DFT results

## ZrVTe4, sheet
PBEsol results
density of states within about 0.4 eV of the Fermi energy: 0.650 states/eV per atom
spin polarization around the Fermi energy: 40.12 %
largest atomic spin magnetic moment: 1.394 μ_B

## tetragonal IrCoGa₂ (space group P4/mmm, No. 123), (110) surface, t_film = 6.3 Å
r2SCAN+rVV10 results
total magnetic moment per atom: 0.4 μ_B/atom

## GdTlTe2 (space group R-3m), (11-20) surface, 8.8 Å film
PBEsol results
specific surface energy: 0.5 J m⁻²

## monoclinic NbSn₂PtTe₇Se (space group Pm, No. 6)
SCAN+rVV10 results
formation energy per atom: -0.2 eV per atom

## tetragonal Ni₂CuIn (space group I4/mmm, No. 139)
optB88-vdW results
V/N: 14 Å³ per atom

## triclinic InSe₃ (space group P1, No. 1), bismuth substitutional on selenium (site 6 of 6), doped with 8.33% bismuth
r2SCAN+D3(BJ) results
remark: doubtful: the cells may differ in a second way, such as a distortion that only some of them made, so their differences needn't come from the stated change
a-axis lattice constant: 4.037 Å
unit cell dimension b: 7.159 Å
cell parameter along the c axis: 8.964 Å
mean dopant-site bond length (CN = 2): 2.713 Å
lattice volume change on a per-atom basis: 1.380 %

## Cd3ZnSe4 (space group P-43m), neutral Se vacancy, 32-atom cell
HSE06 results
calculated largest spacing between adjacent energy levels near the Fermi level: 2.284 eV
calculated energy gap between occupied and unoccupied states: 2.284 eV

## Ti2FePt (space group P4/mmm), (110) surface, 4.0 Å film
mBEEF results
work function φ: 4.4 eV

## zircon (ZrSiO₄), bismuth substitutional on silicon, 1/8 substitution
r2SCAN+D3(BJ)-ATM results
energy of substitution: 9.6 eV

## tetragonal YScInN₃ (space group P4/nmm, No. 129), (100) surface, t_film = 6.6 Å
PBEsol results
ionization potential: 3.9 eV

## rhombohedral CdAl₂SnO₆ (space group R3, No. 146), neutral cadmium antisite on the aluminum site (site 1 of 2), 40 atoms/cell
r²SCAN results
average displacement of first-nearest-neighbor atoms away from the defect site: 0.215 Å
maximum host-atom displacement Δr_max: 0.259 Å

## orthorhombic Cu₄ZnAl₃ (space group Pmma, No. 51), neutral zinc monovacancy, 32-atom cell, chemical potentials of the pure elements
HSE06 results
remark: doubtful: it includes the strain energy of another functional's geometry
formation energy: 0.7 eV

## rhombohedral Sn₃TiTe₈ (space group R3̄m, No. 166)
HSE06+D3(BJ) results
remark: doubtful: it includes the strain energy of another functional's geometry
formation energy per atom: -0.3 eV per atom

## trigonal TaW₃SSe₇ (space group P3m1, No. 156), neutral selenium monovacancy (site 6 of 7), 36 atoms/cell
HSE06 results
density of states within about 0.4 eV of the Fermi energy: 0.169 states/eV per atom

## Sc2Pd3Al (space group P-3m1), (10-10) surface, 3.9 Å film
r²SCAN results
average nearest-neighbor distance ⟨d_NN⟩: 2.569 Å
slab thickness between the outermost nuclei: 2.859 Å
shortest nearest-neighbor distance: 2.485 Å

## orthorhombic Na₃AuCo₄O₈ (space group Imm2, No. 44)
r2SCAN+rVV10 results
remark: doubtful: it includes the strain energy of another functional's geometry
formation energy per atom: -1.4 eV per atom

## trigonal Ge₂Bi₂S₅ (space group P3̄m1, No. 164), sheet, 2 monolayers
TPSS results
electron affinity (EA): 5.1 eV

## CuAgHgSnS2Se2 (space group P1)
HSE06 results
calculated energy gap: 0.4 eV

## tetragonal Ir₃Rh₅ (space group P4/mmm, No. 123)
MACE-MPA-0 (machine-learned potential) results
V/N: 14 Å³ per atom

## hexagonal K₂HfH₆ (space group P6̄2m, No. 189), rubidium substitutional on potassium, 1/12 substitution
HSE06 results
energy of substitution: 0.2 eV

## tetragonal InAl₆P₇ (space group I4̄m2, No. 119), neutral indium self-interstitial, 28-atom cell, chemical potentials of the pure elements
r²SCAN results
formation energy: 4.3 eV

## chalcopyrite magnesium silicon phosphide, chlorine substitutional on phosphorus, 1/32 substitution
r²SCAN results
remark: doubtful: a label or description may not fit the structure that was computed
mean dopant-site bond length (CN = 2): 2.389 Å

## tetragonal CaLa₂Pt₂ (space group P4/mbm, No. 127), (100) surface, t_film = 11.9 Å
r²SCAN results
density of states within about 0.2 eV of the Fermi energy: 0.884 states/eV per atom

## Sr2ScRuO6 (space group C2/m), neutral Sr vacancy, 30-atom cell, from the pure elements
MACE-MPA-0+D3(BJ) (machine-learned potential) results
remark: not the ground state
formation energy: 7.2 eV

## orthorhombic BaNiO₂ (space group Cmcm, No. 63), (100) surface, t_film = 11.3 Å
PBEsol results
electron affinity (EA): 2.9 eV

## rhombohedral InSnSb (space group R3m, No. 160)
r²SCAN results
V/N: 30 Å³ per atom

## Hf2VTe6 (space group C2/m), sheet, 2 layers
r2SCAN+D3(BJ) results
average nearest-neighbor distance ⟨d_NN⟩: 2.815 Å
thickness between the outermost atoms: 10.59 Å
mean interlayer d-spacing: 7.004 Å

## orthorhombic ruthenium diboride, carbon substitutional on boron, 1/16 substitution
HSE06 results
remark: doubtful: it includes the strain energy of another functional's geometry
energy of substitution: 2.2 eV

## hexagonal Y₄ZnC₂Bi (space group P6̄m2, No. 187)
LDA results
density of states within about 0.2 eV of the Fermi energy: 0.765 states/eV per atom

## trigonal FeCoNi₂ (space group P3̄m1, No. 164), (112̄0) surface, t_film = 7.4 Å
MEAM (force field) results
specific surface energy: 2.1 J m⁻²

## monoclinic Cs₂PuO₂Cl₄ (cesium plutonyl chloride) (space group C2/m, No. 12), (001) surface, t_film = 17.7 Å
r²SCAN results
total magnetic moment per atom: 0.2 μ_B/atom

## Ta2Mo2SSe7 (space group Pm)
optB88-vdW results
density of states within about 0.4 eV of the Fermi energy: 0.541 states/eV per atom